[PBEsol+DMFT] CoV₂S₆ (space group #12): calculated band-gap energy = 0.00 eV